Calculated properties

[r²SCAN+U, with Tm³⁺ and U = 5 eV] cubic Tm₂O₃, U: 5, valence: 3: band gap with the 4f electrons by r2SCAN+U = 4.16 eV